## trigonal ordered W$_{0.5}$Mo$_{0.5}$Al$_5$ (space group #149), +1% isotropic strain within the (0001) plane
EAM (force field) results
energy relative to the unstrained cell: 1.274 meV/atom
mean in-plane stress, positive in tension: 1.121 GPa

## hexagonal TaWCo$_6$ (space group #187), uniaxially strained by -1% along [0001]
PET-OMat-S (machine-learned potential) results
energy relative to the unstrained cell: 1.418 meV/atom
uniaxial stress, positive in tension: -3.969 GPa

## tetragonal YAgTe$_2$ (space group #113), uniaxially strained by -2% along [110]
PBEsol results
energy relative to the unstrained cell: 2.267 meV/atom
uniaxial stress, positive in tension: -1.276 GPa

## rhombohedral ordered Sc$_{0.5}$In$_{0.5}$N (space group #166), uniaxially strained by +1.2% along [1$\bar{1}$00]
PBE results
energy relative to the unstrained cell: 1.515 meV/atom
uniaxial stress, positive in tension: 3.417 GPa

## trigonal ordered ZnS$_{0.5}$Se$_{0.5}$ (space group #156), +1% isotropic strain within the (0001) plane
Stillinger-Weber (force field) results
energy relative to the unstrained cell: 1.767 meV/atom
mean in-plane stress, positive in tension: 1.312 GPa

## GaAlP2 (space group P-4m2), +1% biaxial strain in the (001) plane, other dimensions held
GFN1-xTB (tight binding) results
energy relative to the unstrained cell: 2.129 meV/atom
mean in-plane stress, positive in tension: 1.506 GPa

## B2 PdIn, uniaxially strained by -1.5% along [001]
PET-MAD-S 1.6 (machine-learned potential) results
energy relative to the unstrained cell: 0.367 meV/atom
uniaxial stress, positive in tension: -0.446 GPa

## NaPdPSe4 (space group I4/mcm), -1% biaxial strain in the (100) plane
PET-OMAD-S (machine-learned potential) results
energy relative to the unstrained cell: 1.046 meV/atom
mean in-plane stress, positive in tension: -0.674 GPa